- Si-rich hydrogenated amorphous silicon nitride (a-SiN:H, 13 at.% H, Si₅₂N₅₆H₁₆ supercell), reaction Si-Si + H2O → Si-OH + H-Si of one molecule with one Si-Si bond, at one 2.26 Å bond picked for a low transition state, with the attacked Si bonded to 3 N and 1 Si, and the leaving Si to 3 N and 1 Si at angles of 96°, 109° and 122° to the bond: r2SCAN+rVV10 (remark: the glass is a bond-switching model) calculated Eg(Γ) before the molecule arrives 2.51 eV, calculated band gap Eg of the simulation cell (Γ point, pre-reactive complex) 2.49 eV, calculated zone-centre energy gap of the cell at the product geometry 2.49 eV
- organosilica glass (SiCOH) with Si:CH3 = 3:2 (model composition Si₂₇C₁₈O₄₅H₅₄), reaction Si-O + HBr → Si-Br + H-O of one molecule with one Si-O bond, at one 1.64 Å bond picked for a low product, with the attacked Si bonded to 3 O and 1 C, and the leaving O to 2 Si at an angle of 134° to the bond: PBE0-D3(BJ) on r2SCAN+rVV10 geometries (remark: the glass is a bond-switching model) calculated Eg(Γ) before the molecule arrives 7.88 eV, calculated band gap Eg of the simulation cell (Γ point, pre-reactive complex) 7.58 eV, calculated Γ-point band gap of the cell at the transition state 6.76 eV, calculated zone-centre energy gap of the cell at the product geometry 7.62 eV
- a-SiBCN (8 at.% H, Si₂₈B₂₄N₅₄C₈H₁₀ supercell), reaction Si-C + H2O → Si-OH + H-C of one molecule with one Si-C bond, at one 1.81 Å bond picked as typical, with the attacked Si bonded to 2 N and 2 C, and the leaving C to 2 B and 2 Si at angles of 81°, 104° and 132° to the bond: PBE0-D3(BJ) on r2SCAN+rVV10 geometries (remark: the glass is a bond-switching model; this glass's gap and easiest reactions may be those of defects; the attacked bond doesn't fully break) calculated Γ-point band gap of the cell at the transition state 4.24 eV, calculated zone-centre energy gap of the cell at the product geometry 4.24 eV
- a-SiCN:H with 39 at.% H (modeled as Si₃₆N₂₂C₂₈H₅₄), reaction Si-H + H2O → Si-OH + H2 of one molecule with one Si-H bond, at one 1.49 Å bond picked as typical, with the attacked Si bonded to 1 H, 1 N and 2 C, and the leaving H to 1 Si: PBE0-D3(BJ) on r2SCAN+rVV10 geometries (remark: the glass is a bond-switching model) calculated Eg(Γ) before the molecule arrives 5.67 eV, calculated band gap Eg of the simulation cell (Γ point, pre-reactive complex) 5.68 eV, calculated Γ-point band gap of the cell at the transition state 5.66 eV, calculated zone-centre energy gap of the cell at the product geometry 5.63 eV